Simulation summary

Q: What does r2SCAN+rVV10//rev-vdW-DF2 give for the CH<sub>3</sub>C + O → CH<sub>2</sub>C + OH reaction with all species adsorbed on Ru(0001) (remark: not checked against measurements)?
A: The reaction energy for separately adsorbed reactants and products is 0.63 eV.

Q: What does optB88-vdW//rev-vdW-DF2 give for the reaction AlF2I* → AlF2* + I* on Al-terminated Al3Ta(110) (remark: this method puts whole depositions too far uphill)?
A: The reaction energy for separately adsorbed reactants and products is 0.54 eV.

Task: estimate the r2SCAN on r2SCAN+rVV10 geometries result for the reaction Zr-O + NH3 → Zr-NH2 + H-O of one molecule with one Zr-O bond in ZrO<sub>2</sub> (amorphous) (one bond selected for low E<sub>TS</sub>, r = 2.02 Å, CN(attacked Zr) = 6 O, CN(leaving O) = 3 Zr, θ(Zr–O–Zr) = 130° and 132° relative to the bond) (remark: the same calculation in r2SCAN+rVV10 missed its lab check on reaction energies; a learned potential made the glass; other bonds change too; the search is unsure in glasses with a metal; the attacked bond doesn't fully break).
Answer: reaction energy relative to the gas-phase molecule and the pristine glass (negative = exothermic) 0.68 eV

Task: estimate the optB88-vdW//rev-vdW-DF2 result for the reaction COOH* → CO* + OH* on N/Ti-terminated TiN(100) (remark: not checked against measurements).
Answer: reaction energy for separately adsorbed reactants and products -0.48 eV

Q: What does optB88-vdW//r2SCAN+rVV10 give for the reaction Ru(EtCp)2 → C14H17Ru* + H* (by C-H scission; Ru(EtCp)2 = bis(ethylcyclopentadienyl)ruthenium) at a full inhibitor layer of aniline (bound by aniline → C6H6N* + ½ H2; 3.4 per nm²) on bare WC(0001), ending in W (supercell area of 0.88 nm²) (remark: not checked against measurements; other bonds change too)?
A: The energy change of reaction from isolated reactants to adsorbed products is -0.12 eV.

Q: What does rev-vdW-DF2 give for chlorine transfer from cyclo[C(CH<sub>3</sub>)(SiCl<sub>2</sub>)CHCHCHCH]* to the Sc/Si-terminated ScSi(010) surface (forming cyclo[C(CH<sub>3</sub>)(SiCl)CHCHCHCH]* + Cl*, axes c < a < b) (remark: not checked against measurements; the program warned about an electronic state)?
A: The reaction energy for separately adsorbed reactants and products is 0.18 eV.

Task: estimate the HSE06-D3(BJ)//r2SCAN+rVV10 result for the reaction Si-H* + MoO2Cl2 → Si-Cl* + MoHO2Cl at a full inhibitor layer of butylphosphonic acid (bound by BuPO3H2 + H* → PC4H10O3* + H2; 5.1 per nm²) on 2×1-reconstructed Si(100) with both atoms of each dimer terminated by one H apiece (supercell area of 1.18 nm²) (remark: not checked against measurements).
Answer: reaction energy from the separated reactants to the separated products 1.26 eV

Q: What does RPBE//rev-vdW-DF2 give for H atom transfer from adsorbed CH<sub>3</sub>CH<sub>2</sub>CH<sub>2</sub> to the Si-terminated NiSi<sub>2</sub>(111) surface, leaving CH<sub>3</sub>CH<sub>2</sub>CH* (remark: not checked against measurements)?
A: The reaction energy for separately adsorbed reactants and products is 1.20 eV.